Calculated properties

Compound; Symmetry; Functional; Remark; Mixing energy relative to Ta and Hf in the Im-3m structure [meV atom⁻¹]
Hf7Ta; Im-3m; HISS; doubtful: the cell and its end members may not have kept one structure; 52.31
HfTa; Pm-3m; RPA@r2SCAN; -; 97.09